Simulation summary

Compound; Case; Theory; Remark; Distance from the attacked S to the leaving S [Å]; Distance from the attacked S to the molecule's O [Å]; Distance from the molecule's O to the transferred H [Å]; Distance from the leaving S to the transferred H [Å]
amorphous phase of GeS2; reaction S-S + CH3OH → S-OCH3 + H-S of one molecule with one S-S bond, at one 2.06 Å bond picked as typical, with the attacked S bonded to 1 S and 1 Ge, and the leaving S to 2 S at an angle of 107° to the bond, in the product; r²SCAN+rVV10; a learned potential made the glass; 3.67; 1.66; 3.93; 1.36